PET-MAD-S 1.6+D3(BJ) (machine-learned potential) predicts that Zr5SSe9 (space group Cm) has a shear modulus (Hill average) of 23.26 GPa, a Young's modulus (Hill average) of 57.43 GPa, a highest zone-centre vibration of the computed cell of 296.2 cm⁻¹ and a Poisson's ratio (Hill average) of 0.235.
PBEsol gives monoclinic Ag1 Al2 Au3 Hg2 Sc8 (space group No. 8) a density of states within about 0.4 eV of the Fermi level of 0.842 states/eV per atom, a highest zone-centre vibration of the computed cell of 298.7 cm⁻¹ and an energy of mixing from Sc4Ag2HgAl and Sc4Au2HgAl in the R-3m structure of -1.326 meV/atom.
WC predicts that cubic cadmium silicide (Cd2Si) (space group No. 225) has a density of states within about 0.4 eV of the Fermi level of 0.267 states/eV per atom.
r2SCAN+D3(BJ) gives a neutral Cl vacancy defect in tetragonal Cl2 Cu1 O2 Sr2 (space group No. 139) (35 atoms per supercell, pure elements as reference) a formation energy of 3.46 eV.